Ti2CrSi6 (C222), (001) facet, film 19.3 angstroms in thickness / DFT (PBE) (remark: doubtful) / mean NN distance: 2.503 angstrom / distance between the top and bottom atomic planes of the slab: 17.32 angstrom / shortest nearest-neighbor distance: 2.478 angstrom
PbSnO2 (Imma), nanosheet, thickness of 2 layers / rev-vdW-DF2 / mean NN distance: 2.255 angstrom / thickness d from the bottommost to the topmost atom: 7.597 angstrom / mean spacing of neighbouring layers: 5.073 angstrom
Li2FCl (P3m1), (11-20) surface, 10.7 Å film / DFT (PBE) / mean NN distance: 1.954 angstrom / distance between the top and bottom atomic planes of the slab: 9.708 angstrom / shortest nearest-neighbor distance: 1.776 angstrom
Ga3As2Sb (C2), (100) facet, film 6.2 angstroms in thickness / DFT (PBEsol) / mean NN distance: 2.481 angstrom / distance between the top and bottom atomic planes of the slab: 4.837 angstrom / shortest nearest-neighbor distance: 2.430 angstrom
α-cristobalite SiO2 (P41212), (001) facet, film 8.7 angstroms in thickness / DFT (PBEsol) / mean NN distance: 1.602 angstrom / distance between the top and bottom atomic planes of the slab: 7.872 angstrom / shortest nearest-neighbor distance: 1.529 angstrom
Bi2Sb4Se9, nanosheet / r2SCAN meta-GGA / mean NN distance: 2.838 angstrom / thickness d from the bottommost to the topmost atom: 6.934 angstrom / lattice parameter a: 4.075 angstrom / unit-cell parameter b: 21.21 angstrom / mean separation ⟨d⟩ between selenium and its 3 closest neighbors: 2.880 angstrom
CoAg (R-3m), (11-20) facet, film 9.5 angstroms in thickness / DFT (PBE) / mean NN distance: 2.526 angstrom / distance between the top and bottom atomic planes of the slab: 8.503 angstrom / shortest nearest-neighbor distance: 2.285 angstrom
marcasite-type FeSe2 (Pnnm), (010) surface, 14.5 Å film / r2SCAN meta-GGA (remark: doubtful) / mean NN distance: 2.335 angstrom / distance between the top and bottom atomic planes of the slab: 13.06 angstrom / shortest nearest-neighbor distance: 2.252 angstrom